First-principles data

| formula | space group | theory | MgHgSe2–MgCdSe2 mixing energy (I-42d endmembers as reference) [meV per atom] |
|---|---|---|---|
| tetragonal Mg2CdHgSe4 | I-4 | rev-vdW-DF2 | 0.317 |